When a Zn atom (bonded to 5 O; 3.16 Å from the defect) at an O vacancy (charge 0; the missing O was bonded to 2 In and 1 Ga; nearest metals In at 1.5 Å, Ga at 1.7 Å, In at 2.5 Å, Zn at 3.2 Å and In at 3.5 Å) in reduced-density amorphous InGaZnO4 (ρ = 5.53 g cm⁻³) is calculated with HSE06 on r2SCAN geometries (remark: such values missed their lab check; a learned potential made the glass; the sign means little, as η is near 1), the quadrupole coupling C_Q of ⁶⁷Zn is 19.0 MHz.